Q: What does DFT (PBEsol) give for LuAuOS [Cmme]?
A: The E_form is -1.91 eV/atom.

Task: estimate the HSE06 hybrid DFT result for tetragonal Al2Ru [No. 123] (remark: doubtful: it includes the strain energy of another functional's geometry).
Answer: E_form -0.66 eV/atom

Q: What does r2SCAN meta-GGA give for rhombohedral Hg5Cd2Te7 [No. 166]?
A: The E_form is -0.14 eV/atom.

Q: What does rev-vdW-DF2 give for trigonal Sn2MoS2Se4 [No. 156]?
A: The E_form is -0.24 eV/atom.

Task: estimate the DFT (PBEsol) result for tetragonal SrCdF4 [No. 88].
Answer: E_form -3.03 eV/atom

Q: What does MACE-MPA-0 (machine-learned potential) give for cubic LiScNiSi [No. 216]?
A: The E_form is -0.62 eV/atom.

Q: What does r2SCAN meta-GGA give for tetragonal HfFeSi [No. 129]?
A: The E_form is -0.56 eV/atom.

Task: estimate the WC result for monoclinic InCuO [No. 11] (remark: doubtful: it includes the strain energy of another functional's geometry).
Answer: E_form -0.43 eV/atom